trivalent Si center back-bonded to two Si atoms and one O atom near the interface of Si(001)/SiO2/HfO2, 0.6 Å into the Si from interface 1, the upper (001) face of Si against SiO2, total charge -1, reaction: Si-H + H in a bond of the channel → bare Si + H2 / HISS (remark: one path at one site in one model; the bonds that change differ from those named; an end point may not be fully relaxed; the same calculation in HSE06 missed its lab check) / energy of the initial state relative to the neutral dangling bond alone, H2 in the gas and an electron at the conduction edge of Si: 1.12 eV / energy of the final state relative to the neutral dangling bond alone, H2 in the gas and an electron at the conduction edge of Si: 0.01 eV
hydroxylated monoclinic HfO2(-111), with 2.3 terminal OH and 2.3 bridging OH per nm², surface Hf atom (bonded to 6 O, and to S of the adsorbate; 1.8 Å below the adsorbate-free surface's top heavy atom) beside intact adsorbed PhSH, coverage 0.76 per nm² / HSE06 ΔSCF on r2SCAN+rVV10 geometries (remark: its lab check passed, but had no case like this; its calibration, in a metal, may not carry over; less sure for a transition metal in a compound) / hafnium 4f7/2 ionisation energy referred to the adsorbate-free surface's vacuum level after calibration against a single measured line: 21.36 eV
GaEt3 adsorbed on α-cristobalite SiO2(101) with 4.9 single silanols per nm², adsorbed without dissociation, 0.61/nm² / HSE06-D3//r2SCAN+rVV10 (remark: the same calculation in r2SCAN+rVV10 missed its lab check) / adsorption energy, negative when adsorption is favourable: -1.01 eV
GaMe3 adsorbed on Si(111), with one CH3 on each top Si atom, coverage 0.87 per nm², intact / rev-vdW-DF2//r2SCAN+rVV10 (remark: not checked against measurements) / adsorption energy, negative when adsorption is favourable: -0.38 eV
gaseous Mo(SiMe3)F5, name: pentafluoro(trimethylsilyl)molybdenum / binary-encounter-Bethe (BEB) theory on Hartree-Fock orbitals with an ωB97M-V threshold (remark: not checked against measurements; Hartree-Fock's electronic state may differ from DFT's) / σ_max (total electron-impact ionization): 18.5 Å² / electron energy E_max at peak ionization cross section: 96 eV
the reaction Rh(acac)(cod)(g) + 11 HCOOH(g) → Rh(s) + 24 CO(g) + 41/2 H2(g), acac: acetylacetonate, cod: 1,5-cyclooctadiene / ωB97M(2) with measured sublimation enthalpies (remark: the same calculation in ωB97M-V missed its lab check) / ΔH_rxn(298 K): 19.09 eV
gas-phase reaction HfCpCl3 + cyclo[CH2SiH2CH2SiH2] → Hf(CH2SiH2CH2SiH2Cl)CpCl2, second reactant: a molecular model of a carbosilane ring of two Si; surface modeled: a low-k organosilicate / PW6B95-D3(BJ)//ωB97X-D3(BJ) (remark: not checked against measurements; another of the model's groups binds in the highest saddle, which may lie too low) / H(TS) − H(separated reactants) at 298 K on the singlet (S = 0) surface: 101.7 kJ mol⁻¹
amorphous In-Ga-Zn oxide (In:Ga:Zn = 3:1:1), O atom (bonded to 2 In and 1 Ga at 1.90 to 2.15 Å), defect-free, quenched sample 2 / LAK on r2SCAN geometries (remark: such values missed their lab check; a learned potential made the glass) / ¹⁷O quadrupolar coupling constant C_Q: 5.20 MHz
amorphous In-Ga-Zn oxide (In:Ga:Zn = 3:2:1), In atom (bonded to 5 O; 2.58 Å from the defect) at interstitial H (charge +1; as a hydroxyl; nearest metals Ga at 2.4 Å, In at 2.6 Å, Zn at 2.6 Å, Ga at 2.8 Å and In at 3.1 Å) / DFT (r2SCAN) (remark: such values missed their lab check, which had only other elements; a learned potential made the glass; the sign means little, as η is near 1) / ¹¹⁵In nuclear quadrupole coupling constant (C_Q): -146 MHz / η (EFG): 0.95
ruthenium silicide RuSi (Pm-3m), V_Ru–O complex / r2SCAN+rVV10 on rescaled r2SCAN geometries (remark: not checked against measurements) / log₁₀(N_vac/N_host) for a trapped O fraction of 0.5 at T = 100 °C: -35.1 / log₁₀(N_vac/N_host) for a trapped O fraction of 0.5 at T = 400 °C: -19.7 / log₁₀(N_vac/N_host) for a trapped O fraction of 0.5 at T = 800 °C: -12.5
molybdenum sulfide MoS2 (P6_3/mmc), 2H phase, stretched in the [2-1-10] direction, transverse and shear stresses relaxed / r2SCAN+rVV10 / Young's modulus E in the linear elastic regime: 215 GPa
short-circuited Rh(110)/wurtzite Al0.67Sc0.33N(0001)/Rh(110) capacitor, 8 cation planes thick, ordered alloy with zigzag chains of the rarer cation, fcc Rh strained to fit the film, abrupt single-domain model, at the interface that the polarization points away from / r2SCAN+rVV10 (remark: not checked against measurements; the electrode is strained by up to 5.0%) / interlayer spacing between the last cation layer of the film and the first electrode layer: 2.38 Å / corrugation of the electrode plane nearest the film: 0.12 Å / Q_Bader/A of the electrode's nearer half: 1.08 e/nm² / avg. Bader charge, outermost film N: -1.89 e / maximum N–cation rumpling at the film's termination (positive for N outward): 0.63 Å
amorphous In-Ga-Zn-O (In:Ga:Zn = 2:1:1), O atom (bonded to 3 In at 2.04 to 2.06 Å), defect-free, melt-quenched sample 4 / DFT (r2SCAN) (remark: such values missed their lab check; a learned potential made the glass) / ¹⁷O quadrupolar coupling constant C_Q: 4.81 MHz / η (EFG): 0.37
β-Ga2O3, C at an interstitial site (C_i), global-minimum configuration found for each charge state / hybrid DFT (HSE06) (remark: not checked against measurements) / lowest principal value of the force dipole tensor at defect charge q = 0 (positive when it dilates the crystal): 9.5 eV / intermediate principal elastic dipole component, charge 0 (sign convention: positive = expansive): 13.6 eV / maximum eigenvalue of the elastic dipole tensor Pij for q = 0 (positive = expansive): 23.7 eV
interstitial H in a stack of monoclinic HfO2(010) between TiN(001) electrodes with 3.7 more O per nm², 2.7 Å inside the electrode from interface 1, 9.4×10¹³ per cm² / hybrid DFT (HSE06) (remark: one site in one model) / Q_Bader(H): 0.20 e
host Zn-O bond close to the interface of an amorphous HfO2 film on amorphous In3GaZn2O8, 0.4 Å into the amorphous HfO2 from interface 2, total charge 0, reaction: Zn-O + H2 → Zn-H + H-O / r2SCAN + transition-state theory with a kT/h prefactor (remark: one path at one site in one model; the bonds that change differ from those named; not checked against measurements) / log10 of the ZPE-corrected forward rate constant in s⁻¹ at 125 °C: 2.9 / log10 of the ZPE-corrected forward rate constant in s⁻¹ at 400 °C: 7.2 / base-10 logarithm of the reverse rate constant (s⁻¹) including zero-point energy at 125 °C: 4.5 / base-10 logarithm of the reverse rate constant (s⁻¹) including zero-point energy at 400 °C: 8.2
gas-phase dissociative ionization e⁻ + Ti(NEt2) → Ti + NEt2⁺ (rearranged) + 2 e⁻ / ωB97M-V//ωB97X-D3(BJ) (remark: not checked against measurements; a ground state's spin is unsure) / thermodynamic threshold (T = 0 K): 7.75 eV
the reaction CH2C(O)CHC(CH)O* + O* → CH2C(O)CHC(C)O* + OH* on Co(0001) / harmonic transition-state theory on optB88-vdW//rev-vdW-DF2 (remark: the same calculation in rev-vdW-DF2 missed its lab check on barriers) / common logarithm of the rate constant of the forward reaction in s⁻¹ per site, at 200 °C and unit coverages: -1.9 / common logarithm of the rate constant of the forward reaction in s⁻¹ per site, at 300 °C and unit coverages: 0.8 / common logarithm of the rate constant of the forward reaction in s⁻¹ per site, at 400 °C and unit coverages: 2.6 / log10 of the reverse rate coefficient in s⁻¹ per surface site at 300 °C, for unit coverages of the reacting species: 4.1
the gas-phase dissociative electron attachment e⁻ + CF3COMe → CF3C(O)CH2⁻ + H, parent molecule: 1,1,1-trifluoroacetone / PBE0-D3(BJ)//ωB97X-D3(BJ) (remark: not checked against measurements) / thermodynamic threshold (T = 0 K): 1.45 eV
gaseous TeF6, name: tellurium hexafluoride / ωB97M-V without VV10//ωB97X-D3(BJ) / molecular dipole moment: 0.00 D
intermetallic Y3Au2 (P4/mbm), after r2SCAN structural relaxation / PBEsol + Boltzmann transport with a constant mean free path (remark: not checked against measurements) / transverse orbital magnetoresistance ratio averaged over three axes for field times mean free path of 100 T nm: 2.3 % / transverse orbital magnetoresistance ratio averaged over three axes for field times mean free path of 1000 T nm: 57 % / orbital contribution to the longitudinal magnetoresistance at Bλ = 100 T nm, averaged over x, y and z: 1.1 % / orbital contribution to the longitudinal magnetoresistance at Bλ = 1000 T nm, averaged over x, y and z: 22 %
O-covered Ir(111) (0.25 ML, fcc sites, 2×2), I atom (bonded to 3 Ir of the surface) of reacted SiH2I2 (split into HISi (on Ir and O), OH (with O from the slab, with no bond to the surface) and I (on Ir)), at a coverage of 0.98/nm² / RPBE ΔSCF on r2SCAN+rVV10 geometries (remark: not checked against measurements; other products may be lower) / BE(I 3d5/2) + Φ(adsorbate-free surface) − BE(I 3d5/2, I bonded to Si in SiH2I2 gas): -1.66 eV
the reaction CH2NH2* → CH2NH* + H* on Ni(111) / harmonic transition-state theory on rev-vdW-DF2 (remark: this method missed its lab check on barriers) / log10 kf(200 °C) in s⁻¹: 3.9 / log10 kf(300 °C) in s⁻¹: 5.6 / log10 kf(400 °C) in s⁻¹: 6.8 / log10 of the reverse rate coefficient in s⁻¹ per surface site at 300 °C, for unit coverages of the reacting species: 4.5
Pca2₁ HfO2 with 6.25% Si on the cation sites, ε_biax = -1%, (111) film, one Hf30Si2O64 SQS, monodomain, axes: 1 long, 3 along P (P = 0 in fluorite) / r2SCAN+rVV10 (remark: not checked against measurements) / substrate-clamped piezoelectric constant d33,f in the out-of-plane direction: -2.92 pm/V
NH3 adsorbed on zinc-blende ZnS(110), with one H2S for each top Zn, a third of them split into SH and H, coverage 0.82 per nm², reacted: NH4 (with H from the surface, unbound) / ωB97M-V//r2SCAN+rVV10 (remark: not checked against measurements; the surface is metastable, as it has a lower form; other products may be lower) / adsorption energy with surface reaction, referenced to the gas-phase molecule (exothermic negative): -0.78 eV
zero-bias MIM junction of FE Hf0.5Zr0.5O2(001) (Pca2_1) with Mo(110) on both sides, 8 cation planes thick, ordered alloy, bcc Mo strained to fit the film, abrupt single-domain model, polarization counted from cubic fluorite, polarized from bottom to top, with one O moved from the film's outermost layer into the electrode at the bottom interface, one per 79 Å², neutral cell / r2SCAN+rVV10 (remark: not checked against measurements; the moved atom left the layer that it was put in) / d(vacancy–nearest Zr) after relaxation: 2.28 Å / d(vacancy–nearest O) after relaxation: 2.48 Å / d(vacancy–nearest Mo) after relaxation: 1.95 Å / d(vacancy–nearest Hf) after relaxation: 2.20 Å / distance from the moved O to the nearest O (after relaxation): 2.45 Å / distance from the moved O to the nearest Mo (after relaxation): 1.99 Å
hydrogen-free silicon oxycarbide glass with 9 atomic percent carbon (simulated as Si42C10O64), one Xe atom / rev-vdW-DF2 on r2SCAN+rVV10 geometries (remark: not checked against measurements; the glass is a bond-switching model; in some cells the top is approximate, as no saddle converged) / energy barrier for permeation from the gas phase to the highest saddle point on the most favourable path through the glass, median across 5 simulation cells: 2.15 eV / energy barrier for diffusion along the easiest path through the glass (highest point minus lowest-energy site, median of 5 supercells): 2.55 eV
CCCC surface species on a TaSi2(10-12) slab with silicon termination / rev-vdW-DF2 / shortest C–Si bond length between adsorbate and surface: 1.81 Å / shortest C–Ta bond length between adsorbate and surface: 2.23 Å / longest intra-adsorbate C-C bond length: 1.48 Å
V_O close to the interface in SiO2/Si(001) model 2, 1.4 Å into the Si from interface 1, total charge 0, reaction: Si-Si + H2 → Si-H + H-Si / DFT (r2SCAN) (remark: one path at one site in one model; may include a change elsewhere in the stack; the reactants have a lower arrangement; not checked against measurements) / IS energy referenced to the separated reactants, neutral site and gas-phase H2: 0.11 eV
wurtzite GaN, H–vacancy complex (H_i–Va_Ga), charge 0, spin 1, about Cs symmetry, nucleus: Ga with 4 N at 1.93 to 1.95 Å, 1.93 Å from the atom with the most spin, mean of 2 alike, the higher in isotropic coupling's size of 2 such / hybrid DFT (HSE06) / ⁶⁹Ga quadrupole coupling constant: 11.4 MHz / quadrupole asymmetry parameter: 0.16 / net unpaired spin inside the atomic Voronoi polyhedron: -0.005 electrons / spin-up minus spin-down s occupation in the atom's PAW sphere: -0.006 electrons / spin-up minus spin-down p occupation in the atom's PAW sphere: -0.011 electrons / atomic d spin population ρd (PAW sphere): 0.009 electrons
surface reaction Mo(NH)F6(ads) → MoF6(ads) + NH(ads) on Mo/N-terminated β-Mo2N(001) / harmonic transition-state theory on optB88-vdW//rev-vdW-DF2 (remark: the same calculation in rev-vdW-DF2 missed its lab check on barriers) / log10 kf(200 °C) in s⁻¹: 6.9 / log10 kf(300 °C) in s⁻¹: 7.8 / log10 kf(400 °C) in s⁻¹: 8.4 / log10 of the reverse rate coefficient in s⁻¹ per surface site at 300 °C, for unit coverages of the reacting species: -1.6
EtCOOH adsorbed on bare RuO2(110), adsorbed without dissociation, 0.85/nm² / r2SCAN+rVV10 (remark: this method missed its lab check; the slab's magnetism is unchecked; the slab's magnetism is probably much exaggerated; at best metastable, as a reacted form is lower in r2SCAN+rVV10) / adsorption energy, negative when adsorption is favourable: -1.90 eV